First-principles data

## IrPt3 [Pm-3m, no. 221], point defect Rh_Ir, 1-in-8 replacement
r2SCAN results
substitution energy: -0.44 eV

## Mg4Au2Zn [R-3m], Sn substituting for Zn, 1 in 7
rev-vdW-DF2 results
remark: doubtful: it includes the strain energy of another functional's geometry
substitution energy: 0.50 eV

## rutile GeO2 [P42/mnm, no. 136], point defect Mg_Ge, 1-in-8 replacement
PET-OMat-S+D3(BJ) (machine-learned potential) results
substitution energy: 1.67 eV

## Ca2RhNiGe2 [P-4m2, no. 115], point defect Pt_Rh, 1-in-4 replacement
HSE06 results
remark: doubtful: it includes the strain energy of another functional's geometry
substitution energy: -0.05 eV

## Ti9In3O2 [P-3m1, no. 164], point defect Zr_Ti (13-fold site), 1-in-18 replacement
r2SCAN results
substitution energy: 0.10 eV

## GeSi3C [R3m, no. 160], point defect Co_Si (site 3 of 6), 1-in-18 replacement
r2SCAN results
substitution energy: 0.47 eV

## A15 V3As [Pm-3n, no. 223], point defect Zr_V, 1-in-24 replacement
PBEsol results
substitution energy: 1.22 eV

## MgZnGa [P-6m2, no. 187], point defect In_Zn, 1-in-12 replacement
vdW-DF2 results
remark: doubtful: it includes the strain energy of another functional's geometry
substitution energy: 0.45 eV

## SrRhPF [P4/nmm, no. 129], point defect Ir_Rh, 1-in-8 replacement
LDA results
remark: doubtful: it includes the strain energy of another functional's geometry
substitution energy: 0.33 eV

## Ag2Cu [P3m1, no. 156], point defect Cd_Ag (site 3 of 6), 1-in-24 replacement
PET-OMAD-S (machine-learned potential) results
substitution energy: -0.17 eV

## Ag2SiS3 [Cmc21], Sn substituting for Si, 1 in 6
HSE06 results
substitution energy: 0.97 eV

## Hf3S5Te [P3m1, no. 156], point defect Cl_S (site 3 of 5), 1-in-20 replacement
PET-MAD-S 1.6 (machine-learned potential) results
remark: doubtful: it includes the strain energy of another functional's geometry
substitution energy: -0.13 eV

## Sr2Pd4InAs3 [C222], La substituting for Sr, 1 in 6
r2SCAN+D3(BJ)-ATM results
substitution energy: -0.82 eV

## ScGe2 [C2/c, no. 15], point defect Zr_Sc, 1-in-10 replacement
optB88-vdW results
remark: doubtful: it includes the strain energy of another functional's geometry
substitution energy: -0.08 eV

## NiV2Se6 [C2/m, no. 12], point defect Ti_V, 1-in-6 replacement
rVV10 results
substitution energy: -0.94 eV

## chalcopyrite-type CuPN2, point defect Pt_Cu, 1-in-8 replacement
r2SCAN+rVV10 results
remark: doubtful: it includes the strain energy of another functional's geometry
substitution energy: 2.82 eV

## Cu2ZnSnS4 [I-42m], Ti substituting for Sn, 1 in 5
LDA results
remark: doubtful: it includes the strain energy of another functional's geometry
substitution energy: -2.36 eV

## RbNaPtAs2 [Cmcm, no. 63], point defect Se_As, 1-in-16 replacement
r2SCAN+rVV10 results
substitution energy: -0.30 eV

## MgAlB4 [P6/mmm, no. 191], point defect Sn_Al, 1-in-4 replacement
r2SCAN results
remark: doubtful
substitution energy: 3.87 eV

## TiNbWO8 [Amm2, no. 38], point defect Ta_Nb, 1-in-4 replacement
LDA results
remark: doubtful: it includes the strain energy of another functional's geometry
substitution energy: -0.70 eV

## Sc4PdNi2Cu [R-3m, no. 166], point defect Cd_Pd, 1-in-4 replacement
vdW-DF3-opt1 results
remark: doubtful: it includes the strain energy of another functional's geometry
substitution energy: 1.64 eV

## thortveitite-type In2Ge2O7 [C2/m], Si substituting for Ge, 1 in 6
r2SCAN results
substitution energy: -3.63 eV

## ScFe6Ge4 [R-3m], Sb substituting for Ge (10-fold site), 1 in 16
BEEF-vdW results
remark: not the ground state; doubtful: it includes the strain energy of another functional's geometry
substitution energy: 0.87 eV

## CdAs2 [I4122], Nb substituting for Cd, 1 in 8
LDA results
remark: doubtful: it includes the strain energy of another functional's geometry
substitution energy: 1.67 eV

## Ge2Si13C [Cm, no. 8], point defect Sn_Si (site 13 of 13), 1-in-39 replacement
PET-OMat-S (machine-learned potential) results
substitution energy: 0.57 eV

## Zr4GaAl [P4/mcc, no. 124], point defect Zn_Ga, 1-in-4 replacement
r2SCAN results
substitution energy: 1.14 eV

## TaNb4Si3 [C2/c, no. 15], point defect Ge_Si (next to 8 Nb and 2 Si), 1-in-12 replacement
HSE06 results
substitution energy: 0.61 eV

## BeLa3LuS7 [P63, no. 173], point defect P_S (site 1 of 3), 1-in-14 replacement
PBEsol results
substitution energy: 3.20 eV

## W2FeB2 [P4/mbm, no. 127], point defect Cu_Fe, 1-in-6 replacement
MS-PBEl results
remark: doubtful: it includes the strain energy of another functional's geometry
substitution energy: 1.24 eV

## NiTi [Pnma, no. 62], point defect Mo_Ti, 1-in-16 replacement
PBEsol results
substitution energy: 1.05 eV

## Sr2SnO4 [Cmce], Lu substituting for Sr, 1 in 8
PET-OMat-S (machine-learned potential) results
substitution energy: -0.61 eV

## La6AgGa [C2/m], Pt substituting for Ag, 1 in 4
HSE06 results
substitution energy: -1.75 eV